DFT results

[r²SCAN] low-density amorphous InGaZnO4 (5.24 g/cm³), O atom (bonded to 1 In, 1 Ga and 1 Zn; 3.87 Å from the defect) at interstitial H (charge +1; as a hydroxyl; nearest metals Ga at 2.3 Å, Zn at 2.5 Å, In at 2.6 Å, Ga at 2.8 Å and Zn at 3.4 Å) (remark: not checked against measurements; a learned potential made the glass; includes a lasting rearrangement of the glass; without the cell's charged background, about 0.2 eV higher per unit of positive charge; with the core hole its sign may differ): initial-state oxygen 1s core-electron binding energy minus its mean value in the film without defects = -0.03 eV, initial-state contribution to the O 1s binding energy shift, referenced to the same atom with no defect present = 0.14 eV
[r²SCAN] amorphous In-Ga-Zn oxide (In:Ga:Zn = 5:1:6), O atom (bonded to 2 In and 1 Zn; 2.90 Å from the defect) at interstitial H (charge +1; as a hydroxyl; nearest metals Zn at 2.3 Å, Zn at 2.5 Å, In at 2.5 Å, In at 2.7 Å and In at 2.9 Å) (remark: not checked against measurements; a learned potential made the glass; without the cell's charged background, about 0.2 eV higher per unit of positive charge; with the core hole its sign may differ): initial-state oxygen 1s core-electron binding energy minus its mean value in the film without defects = -0.58 eV, initial-state contribution to the O 1s binding energy shift, referenced to the same atom with no defect present = 0.12 eV
[r²SCAN] non-crystalline In–Ga–Zn oxide with [In]:[Ga]:[Zn] = 1:1:2, O atom (bonded to 1 In, 1 Ga and 1 Zn; 2.56 Å from the defect) at interstitial H (charge -1; as H on metal; nearest metals Zn at 1.7 Å, In at 2.1 Å, Zn at 2.3 Å, Ga at 2.6 Å and In at 3.2 Å) (remark: not checked against measurements; a learned potential made the glass; usually not the lowest form at this charge; without the cell's charged background, about 0.2 eV higher per unit of positive charge; with the core hole its sign may differ): initial-state oxygen 1s core-electron binding energy minus its mean value in the film without defects = -0.29 eV, initial-state contribution to the O 1s binding energy shift, referenced to the same atom with no defect present = -0.34 eV
[r²SCAN] non-crystalline In–Ga–Zn oxide with [In]:[Ga]:[Zn] = 2:1:1, O atom (bonded to 2 In and 2 Zn; 2.89 Å from the defect) at an O vacancy (charge 0; the missing O was bonded to 3 In and 1 Zn; nearest metals Zn at 1.7 Å, In at 2.1 Å, In at 2.1 Å, In at 2.6 Å and In at 3.5 Å) (remark: not checked against measurements; a learned potential made the glass; with the core hole its sign may differ): initial-state oxygen 1s core-electron binding energy minus its mean value in the film without defects = 0.35 eV, initial-state contribution to the O 1s binding energy shift, referenced to the same atom with no defect present = -0.32 eV
[r²SCAN] amorphous gallium-zinc oxide (5:1 Ga:Zn), O atom (bonded to 3 Ga; 2.78 Å from the defect) at interstitial H (charge -1; as H on metal; nearest metals Ga at 1.7 Å, Ga at 2.0 Å, Ga at 2.5 Å, Zn at 2.9 Å and Ga at 3.1 Å) (remark: not checked against measurements; a learned potential made the glass; usually not the lowest form at this charge; without the cell's charged background, about 0.2 eV higher per unit of positive charge; with the core hole its sign may differ): initial-state oxygen 1s core-electron binding energy minus its mean value in the film without defects = 0.27 eV, initial-state contribution to the O 1s binding energy shift, referenced to the same atom with no defect present = -0.39 eV
[r²SCAN] non-crystalline In–Ga–Zn oxide with [In]:[Ga]:[Zn] = 4:2:3, O atom (bonded to 3 In and 1 Zn; 2.80 Å from the defect) at an O vacancy holding one H (charge +1; as H on metal; the missing O was bonded to 1 In, 1 Ga and 1 Zn; nearest metals Ga at 1.9 Å, Zn at 2.3 Å, In at 2.6 Å, Zn at 3.0 Å and In at 3.5 Å) (remark: not checked against measurements; a learned potential made the glass; without the cell's charged background, about 0.2 eV higher per unit of positive charge; with the core hole its sign may differ): initial-state oxygen 1s core-electron binding energy minus its mean value in the film without defects = 0.53 eV, initial-state contribution to the O 1s binding energy shift, referenced to the same atom with no defect present = 0.11 eV
[r²SCAN] non-crystalline In–Ga–Zn oxide with [In]:[Ga]:[Zn] = 2:2:1, O atom (bonded to 3 In and 1 Zn; 3.86 Å from the defect) at interstitial H (charge -1; as a hydroxyl; nearest metals Ga at 2.4 Å, In at 2.4 Å, Zn at 2.5 Å, Zn at 2.7 Å and In at 3.1 Å) (remark: not checked against measurements; a learned potential made the glass; metals trap two of the electrons, and in HSE06 such forms are almost never as stable as charge +1; includes a lasting rearrangement of the glass; without the cell's charged background, about 0.2 eV higher per unit of positive charge; with the core hole its sign may differ): initial-state oxygen 1s core-electron binding energy minus its mean value in the film without defects = -0.74 eV, initial-state contribution to the O 1s binding energy shift, referenced to the same atom with no defect present = -0.05 eV
[r²SCAN] amorphous indium-zinc oxide (2:1 In:Zn), O atom (bonded to 4 In; 3.25 Å from the defect) at interstitial H (charge -1; as a hydroxyl; nearest metals Zn at 2.3 Å, Zn at 2.5 Å, In at 2.7 Å, In at 2.9 Å and In at 2.9 Å) (remark: not checked against measurements; a learned potential made the glass; it may ionize in a larger cell; metals trap two of the electrons, and in HSE06 such forms are almost never as stable as charge +1; includes a lasting rearrangement of the glass; without the cell's charged background, about 0.2 eV higher per unit of positive charge; with the core hole its sign may differ): initial-state oxygen 1s core-electron binding energy minus its mean value in the film without defects = 0.18 eV, initial-state contribution to the O 1s binding energy shift, referenced to the same atom with no defect present = 0.12 eV
[r²SCAN] amorphous In-Ga oxide (In:Ga = 2:1), O atom (bonded to 1 In and 2 Ga; 2.71 Å from the defect) at interstitial H (charge -1; as H on metal; nearest metals Ga at 1.8 Å, In at 1.8 Å, In at 2.9 Å, Ga at 3.0 Å and Ga at 3.3 Å) (remark: not checked against measurements; a learned potential made the glass; usually not the lowest form at this charge; without the cell's charged background, about 0.2 eV higher per unit of positive charge; with the core hole its sign may differ): initial-state oxygen 1s core-electron binding energy minus its mean value in the film without defects = -0.20 eV, initial-state contribution to the O 1s binding energy shift, referenced to the same atom with no defect present = -0.27 eV
[r²SCAN] amorphous In-Ga-Zn oxide (In:Ga:Zn = 10:1:1), O atom (bonded to 4 In; 3.25 Å from the defect) at an O vacancy holding two H (charge 0; as two H on metals; the missing O was bonded to 2 In, 1 Ga and 1 Zn; nearest metals Ga at 2.2 Å, Zn at 2.2 Å, In at 2.2 Å, In at 2.3 Å and In at 3.6 Å) (remark: not checked against measurements; a learned potential made the glass; with the core hole its sign may differ): initial-state oxygen 1s core-electron binding energy minus its mean value in the film without defects = 0.46 eV, initial-state contribution to the O 1s binding energy shift, referenced to the same atom with no defect present = 0.02 eV
[r²SCAN] non-crystalline In–Ga–Zn oxide with [In]:[Ga]:[Zn] = 1:3:6, O atom (of a hydroxyl; neighbours Zn at 1.92 Å (which has 4 O), Zn at 2.05 Å (3 O); H at 0.982 Å; 0.98 Å from the defect) at interstitial H (charge -1; as a hydroxyl; nearest metals Zn at 2.5 Å, Zn at 2.5 Å, Zn at 2.6 Å, Zn at 2.8 Å and Zn at 3.0 Å) (remark: not checked against measurements; a learned potential made the glass; it may ionize in a larger cell; metals trap two of the electrons, and in HSE06 such forms are almost never as stable as charge +1; without the cell's charged background, about 0.2 eV higher per unit of positive charge; with the core hole its sign may differ): initial-state oxygen 1s core-electron binding energy minus its mean value in the film without defects = -0.36 eV, initial-state contribution to the O 1s binding energy shift, referenced to the same atom with no defect present = 0.13 eV
[r²SCAN] non-crystalline In–Ga–Zn oxide with [In]:[Ga]:[Zn] = 3:1:2, O atom (bonded to 2 In and 1 Ga; to 2 In, 1 Ga and 1 Zn without the defect; 2.55 Å from the defect) at an O vacancy (charge +2; the missing O was bonded to 2 In, 1 Ga and 1 Zn; nearest metals In at 2.1 Å, In at 2.3 Å, Ga at 2.4 Å, Zn at 2.9 Å and Ga at 3.3 Å) (remark: not checked against measurements; a learned potential made the glass; includes a lasting rearrangement of the glass; without the cell's charged background, about 0.2 eV higher per unit of positive charge; with the core hole its sign may differ): initial-state oxygen 1s core-electron binding energy minus its mean value in the film without defects = 0.35 eV, initial-state contribution to the O 1s binding energy shift, referenced to the same atom with no defect present = 0.01 eV
[r²SCAN] non-crystalline In–Ga–Zn oxide with [In]:[Ga]:[Zn] = 2:3:1, O atom (bonded to 2 Ga; 1.95 Å from the defect) at interstitial H (charge +1; as a hydroxyl; nearest metals Ga at 2.6 Å, Zn at 2.6 Å, Ga at 2.6 Å, Ga at 2.9 Å and Ga at 3.3 Å) (remark: not checked against measurements; a learned potential made the glass; without the cell's charged background, about 0.2 eV higher per unit of positive charge; with the core hole its sign may differ): initial-state oxygen 1s core-electron binding energy minus its mean value in the film without defects = -0.16 eV, initial-state contribution to the O 1s binding energy shift, referenced to the same atom with no defect present = 0.56 eV
[r²SCAN] non-crystalline In–Ga–Zn oxide with [In]:[Ga]:[Zn] = 1:4:1, O atom (bonded to 1 In and 2 Ga; 3.56 Å from the defect) at an O vacancy holding two H (charge +2; as one H on metal and a hydroxyl; the missing O was bonded to 3 Ga; nearest metals Ga at 1.8 Å, Ga at 2.4 Å, Ga at 2.8 Å, Ga at 2.9 Å and Ga at 3.1 Å) (remark: not checked against measurements; a learned potential made the glass; without the cell's charged background, about 0.2 eV higher per unit of positive charge; with the core hole its sign may differ): initial-state oxygen 1s core-electron binding energy minus its mean value in the film without defects = 0.51 eV, initial-state contribution to the O 1s binding energy shift, referenced to the same atom with no defect present = 0.09 eV